First-principles data

| Crystal | Symmetry | System | Method | Remark | Result | experiment |
|---|---|---|---|---|---|---|
| hexagonal Zr4Al3 | No. 191 | biaxially strained by -1.2% in the (0001) plane | PW91 | - | DOS within ~0.2 eV of EF 0.544 states/eV per atom | - |
| alpha-tungsten carbide | - | - | PBEsol | - | DOS within ~0.2 eV of EF 0.145 states/eV per atom; GH 297.7 GPa; modulus of elasticity (Hill average) 719.0 GPa; C11 738.8 GPa; C12 242.4 GPa; C13 187.9 GPa | shear modulus = 282 GPa (hexagonal), Young's modulus = 690 GPa (ceramic), C11 = 720 GPa (single crystal), C12 = 254 GPa (single crystal), C13 = 267 GPa (single crystal) |
| cubic Li2AuSb | No. 216 | +2.4% uniaxial strain parallel to [111] | r2SCAN | - | DOS within ~0.2 eV of EF 0.057 states/eV per atom; energy difference ΔE with respect to the unstrained lattice 3.547 meV per atom; uniaxial stress (tension positive) 2.626 GPa | - |
| rhombohedral ZrVWC2 | No. 160 | - | LDA | - | DOS within ~0.2 eV of EF 0.334 states/eV per atom | - |
| cubic copper(II) sulfide | No. 225 | - | rev-vdW-DF2 | - | DOS within ~0.2 eV of EF 0.534 states/eV per atom; ⟨vF⟩ 7.526 10⁵ m/s; relative energy vs. the P63/mmc polymorph 80.30 meV per atom | - |
| AlSr2VO6 | P4/mmm | - | LDA+U | - | DOS within ~0.2 eV of EF 0.086 states/eV per atom | - |
| rhombohedral Fe2Ni3 | No. 166 | biaxially strained by +0.75% in the (0001) plane | PBEsol | - | DOS within ~0.2 eV of EF 1.195 states/eV per atom; spin polarisation in the vicinity of the Fermi level -55.21 %; maximum site-projected spin moment 2.450 μB; energy difference ΔE with respect to the unstrained lattice 1.265 meV per atom; direction-averaged in-plane stress σip (positive for tension) 3.062 GPa | - |
| tetragonal Ti2CN | No. 123 | under 8 GPa pressure | r2SCAN | - | DOS within ~0.2 eV of EF 0.285 states/eV per atom; ⟨vF⟩ 6.577 10⁵ m/s | - |
| tetragonal P2O2Se | No. 139 | - | PBEsol | doubtful | DOS within ~0.2 eV of EF 0.106 states/eV per atom | - |
| C15 ScAl2 | - | - | revPBE | - | DOS within ~0.2 eV of EF 0.614 states/eV per atom | - |
| rhombohedral CoNiO2 | No. 166 | biaxially strained by -3.6% in the (0001) plane | PBEsol | - | DOS within ~0.2 eV of EF 0.453 states/eV per atom; ⟨vF⟩ 1.893 10⁵ m/s; spin polarisation in the vicinity of the Fermi level -93.06 %; maximum site-projected spin moment 2.234 μB; energy difference ΔE with respect to the unstrained lattice 14.04 meV per atom; direction-averaged in-plane stress σip (positive for tension) -7.688 GPa | - |
| trigonal ordered W0.25Mo0.75N | No. 164 | - | r2SCAN | - | DOS within ~0.2 eV of EF 0.341 states/eV per atom | - |